[DFT (r2SCAN)] hexagonal La2RuRh3 (P63/mmc, #194): permittivity at 633 nm (ε1) = 0.72, permittivity at 633 nm (ε2) = 31
[DFT (r2SCAN)] tetragonal Pd5Pt4Ga4 (I4/m, #87): permittivity at 633 nm (ε1) = -6.3, permittivity at 633 nm (ε2) = 18
[DFT (r2SCAN)] orthorhombic CuAuSi (Fmmm, #69): permittivity at 633 nm (ε1) = -0.82, permittivity at 633 nm (ε2) = 29
[DFT (r2SCAN)] VMnSi4 (C2/m): permittivity at 633 nm (ε1) = 19, permittivity at 633 nm (ε2) = 12
[DFT (r2SCAN)] Hf2Ni9As (P4/mmm): permittivity at 633 nm (ε1) = -0.85, permittivity at 633 nm (ε2) = 30
[DFT (r2SCAN)] La2PdAl2 (C2/m): permittivity at 633 nm (ε1) = -2.9, permittivity at 633 nm (ε2) = 22
[DFT (r2SCAN)] Zn2Ga2Sn (I4/mmm): permittivity at 633 nm (ε1) = -44, permittivity at 633 nm (ε2) = 41
[DFT (r2SCAN)] Nb12In3Si (Pmmm): permittivity at 633 nm (ε1) = -0.24, permittivity at 633 nm (ε2) = 26
[DFT (r2SCAN)] orthorhombic YNi5P2 (Immm, #71): permittivity at 633 nm (ε1) = -3.6, permittivity at 633 nm (ε2) = 15
[DFT (r2SCAN)] tetragonal Ba2PdAu (P4/mmm, #123): permittivity at 633 nm (ε1) = 4.0, permittivity at 633 nm (ε2) = 14
[DFT (r2SCAN)] orthorhombic Nb2VSi6 (C222, #21): permittivity at 633 nm (ε1) = 21, permittivity at 633 nm (ε2) = 22
[DFT (r2SCAN)] ScZn11Ga (C2/m): permittivity at 633 nm (ε1) = -0.07, permittivity at 633 nm (ε2) = 46
[DFT (r2SCAN)] tetragonal Cu2AuZn (P4/mmm, #123): permittivity at 633 nm (ε1) = -12, permittivity at 633 nm (ε2) = 5.0
[DFT (r2SCAN)] hexagonal LaMgAl (P63mc, #186): permittivity at 633 nm (ε1) = 4.0, permittivity at 633 nm (ε2) = 21
[DFT (r2SCAN)] Ti6BN3 (P21/m): permittivity at 633 nm (ε1) = 2.5, permittivity at 633 nm (ε2) = 18
[DFT (r2SCAN)] tetragonal Y2Ge2Bi (P4/mbm, #127): permittivity at 633 nm (ε1) = 0.18, permittivity at 633 nm (ε2) = 19